## Cr1 Se2 Te2 V1 (P-6m2)
LDA results
density of states N(E) averaged over approximately E_F ± 0.4 eV: 0.637 states/eV per atom
spin polarization around the Fermi energy: -8.75 %
largest single-site spin moment (m_max): 1.009 μB

## Al2 Rh1 Ru1 (Pm), neutral rhodium vacancy (V_Rh) (site 1 of 3), 24-atom cell
GGA-PBE results
remark: doubtful
density of states N(E) averaged over approximately E_F ± 0.4 eV: 0.361 states/eV per atom

## C1 N2 Ti3 (P2_1/m)
LDA results
density of states N(E) averaged over approximately E_F ± 0.4 eV: 0.342 states/eV per atom

## cubic perovskite BaRuO3 (Pm-3m)
GGA-PBE results
density of states N(E) averaged over approximately E_F ± 0.4 eV: 0.533 states/eV per atom
spin polarization around the Fermi energy: -4.80 %
largest single-site spin moment (m_max): 1.089 μB

## alpha-Ta2C, neutral tantalum self-interstitial (Ta_i), 27-atom cell
SCAN results
density of states N(E) averaged over approximately E_F ± 0.4 eV: 0.301 states/eV per atom

## ZrMoN2 (P-6m2), neutral Zr-on-Mo antisite, 36-atom cell
LDA results
density of states N(E) averaged over approximately E_F ± 0.4 eV: 0.249 states/eV per atom

## In2 N1 P1 (P3m1)
GGA-PBE results
density of states N(E) averaged over approximately E_F ± 0.4 eV: 0.114 states/eV per atom

## In1 Ni4 Sb1 (P-6m2)
r²SCAN results
density of states N(E) averaged over approximately E_F ± 0.4 eV: 0.624 states/eV per atom

## Al3 Cu1 (P4/mmm)
LDA results
density of states N(E) averaged over approximately E_F ± 0.4 eV: 0.346 states/eV per atom

## Al2 Cu1 (P-3m1), tin replacing aluminum (Sn_Al), 1 in 18
r²SCAN results
density of states N(E) averaged over approximately E_F ± 0.4 eV: 0.246 states/eV per atom

## CoNi2S4 (I41/amd), neutral C interstitial, 28-atom cell
LDA results
density of states N(E) averaged over approximately E_F ± 0.4 eV: 0.564 states/eV per atom

## C5 Ge1 Si6 (Pmm2), gallium replacing silicon (Ga_Si) (site 2 of 4), 16.7% Ga
GGA-PBEsol results
density of states N(E) averaged over approximately E_F ± 0.4 eV: 0.207 states/eV per atom

## 211 MAX phase Nb2AlC
GGA-PBEsol results
density of states N(E) averaged over approximately E_F ± 0.4 eV: 0.356 states/eV per atom

## fluorite-type CoSi2, platinum replacing cobalt (Pt_Co), 1 in 8
LDA results
density of states N(E) averaged over approximately E_F ± 0.4 eV: 0.308 states/eV per atom

## C3 N1 Zr4 (Pm-3m), neutral zirconium vacancy (V_Zr) (next to 4 C and 2 N), 32-atom cell
r2SCAN+rVV10 results
density of states N(E) averaged over approximately E_F ± 0.4 eV: 0.182 states/eV per atom

## beta-MoB2 (R-3m), neutral boron vacancy (V_B) (site 1 of 2), 24-atom cell
GGA-PBE results
density of states N(E) averaged over approximately E_F ± 0.4 eV: 0.360 states/eV per atom

## C1 Ge1 Si2 (R3m), boron replacing carbon (B_C), 1 in 7
GGA-PBEsol results
density of states N(E) averaged over approximately E_F ± 0.4 eV: 0.181 states/eV per atom

## C4 Ta1 Ti1 V2 (P2/c), chromium replacing vanadium (Cr_V) (site 2 of 2), 25% Cr
r²SCAN results
density of states N(E) averaged over approximately E_F ± 0.4 eV: 0.383 states/eV per atom
spin polarization around the Fermi energy: 1.06 %
total spin moment m_s of the cell: 1.867 μB
largest single-site spin moment (m_max): 1.893 μB

## As2 Fe2 K1 (I4/mmm)
GGA-PBEsol results
density of states N(E) averaged over approximately E_F ± 0.4 eV: 0.751 states/eV per atom
spin polarization around the Fermi energy: -58.13 %
largest single-site spin moment (m_max): 0.905 μB

## Ga3Te4 (I41/amd)
GGA-PBE results
density of states N(E) averaged over approximately E_F ± 0.4 eV: 0.325 states/eV per atom

## C1 N1 Ti2 (R-3m), neutral hydrogen in an interstitial position (H_i), 28-atom cell
GGA-PBEsol results
density of states N(E) averaged over approximately E_F ± 0.4 eV: 0.309 states/eV per atom

## α-Ta5Si3 (I4/mcm), niobium replacing tantalum (Nb_Ta) (4-fold site), 10% Nb
GGA-PBE results
density of states N(E) averaged over approximately E_F ± 0.4 eV: 0.366 states/eV per atom

## 4H-Ag, cadmium at a substitutional site (Cd_Ag) (site 2 of 2), 1 in 36
GGA-PBE results
density of states N(E) averaged over approximately E_F ± 0.4 eV: 0.270 states/eV per atom

## Mo2GaC MAX phase (P6_3/mmc), neutral molybdenum vacancy (V_Mo), 32-atom cell
r²SCAN results
density of states N(E) averaged over approximately E_F ± 0.4 eV: 0.495 states/eV per atom

## Ag3 Li1 (Pm-3m)
GGA-PBEsol results
remark: doubtful
density of states N(E) averaged over approximately E_F ± 0.4 eV: 0.315 states/eV per atom

## Ge11 Sn5 (Pmm2), arsenic replacing germanium (As_Ge) (site 3 of 7), 9.09% As
r²SCAN results
remark: doubtful
density of states N(E) averaged over approximately E_F ± 0.4 eV: 0.186 states/eV per atom

## C3 Ge1 Si12 (Pm)
GFN1-xTB (tight binding) results
density of states N(E) averaged over approximately E_F ± 0.4 eV: 0.159 states/eV per atom
VRH shear modulus G: 48.83 GPa
Young's modulus (Voigt–Reuss–Hill average): 125.4 GPa
maximum phonon frequency at Γ (simulation cell): 733.5 cm-1
ΔE_mix vs. R3m GeSi3 and R3m CSi3: 9.183 meV atom⁻¹

## Al6 Cu2 Mo2 Ta1 (Cm)
GGA-PBE results
density of states N(E) averaged over approximately E_F ± 0.4 eV: 0.473 states/eV per atom

## TiPt2Se6 (P-3m1), As substituting for Se (site 1 of 3), 1 in 24
GFN1-xTB (tight binding) results
density of states N(E) averaged over approximately E_F ± 0.4 eV: 0.886 states/eV per atom

## Ba1 P1 Pt1 (P2_13), neutral oxygen in an interstitial position (O_i), 24-atom cell
r²SCAN results
density of states N(E) averaged over approximately E_F ± 0.4 eV: 0.348 states/eV per atom

## WP (P-6m2), B substituting for P, 1 in 18
GGA-PBEsol results
density of states N(E) averaged over approximately E_F ± 0.4 eV: 0.396 states/eV per atom

## Co2 Ni2 Si5 Zr3 (Pmm2)
GGA-PBE results
remark: doubtful: the average over energy may be far from the value at the Fermi level itself, and can even change the other way
density of states N(E) averaged over approximately E_F ± 0.4 eV: 0.388 states/eV per atom